DFT results

rhombohedral indium trifluoride (R-3c) was studied in DFT (r2SCAN) (remark: or more), where its minimum energy separation to the next conduction band for states near the CBM equals 5.00 eV and its splitting between the lowest and next conduction bands at the conduction band minimum equals 5.00 eV. Within DFT (r2SCAN), MgZn4O5 (I4/m) (remark: or more) is found to have a minimum energy separation to the next conduction band for states near the CBM of 5.00 eV and a splitting between the lowest and next conduction bands at the conduction band minimum of 5.00 eV. O1-NiO2 (P-3m1) was studied in r2SCAN+U+rVV10, where its minimum energy separation to the next conduction band for states near the CBM equals 1.00 eV, its electron effective mass in the lightest direction equals 0.78 m_e, its effective electron mass mn* in the direction of largest mass equals 1.25 m_e, its energy of the lowest opposite-spin conduction state above the conduction band minimum equals 0.00 eV, its splitting between the lowest and next conduction bands at the conduction band minimum equals 1.16 eV and its closest approach in energy of the top valence band to the next lower band around the VBM equals 0.59 eV.